DFT results

compound & symmetry & case & theory & result \\
\hline
monoclinic CrMg$_2$N$_3$ & No. 15 & - & SevenNet-l3i5 (machine-learned potential) & frequency of the lowest Γ-point optical mode (negative values denote imaginary frequencies) -162.4 cm⁻¹ \\
hexagonal Pb$_3$Ti$_5$ & No. 193 & - & r²SCAN & crystal density 8.945 g/cm^3; mean NN distance 2.780 Å; a 8.172 Å; unit cell dimension c 5.527 Å; ⟨d⟩ from the Pb site to its 11 NNs 2.975 Å \\
orthorhombic Ag$_4$Fr$_3$Rb & No. 47 & - & PET-MAD-S 1.6 (machine-learned potential) & arithmetic mean of the Voigt and Reuss shear moduli 5.64 GPa; E$_{Hill}$ 14.98 GPa; ν$_H$ 0.327; longitudinal acoustic velocity (polycrystalline average) 1.981 km s⁻¹; S-wave velocity of the polycrystalline material 1.005 km s⁻¹; Debye temperature from elastic wave velocities 94.94 K \\
orthorhombic CoO$_2$Rh$_2$Se$_2$ & No. 74 & - & PBEsol+DMFT & maximum PM-phase persistent d-shell moment 1.242 Bohr magnetons; instantaneous d-shell moment (maximum over sites) 1.767 Bohr magnetons; quasiparticle mass renormalisation 2.672 \\
Y2AuCd & Fm-3m & - & PET-MAD-S 1.6 (machine-learned potential) & frequency of the lowest Γ-point optical mode (negative values denote imaginary frequencies) 44.12 cm⁻¹ \\
hexagonal manganese monogermanide & No. 191 & spins alternating (0001) planes & HSE12s & cell volume per atom 20 Å^3/atom \\
Mo4Te5S3 & Cm & +4.5% shear strain between [001] and [010] & HSE & calculated E$_{gap}$ 1.1 eV \\
CrBiTe2 & #166 & - & HISS & magnetization M 0.0 μB per atom \\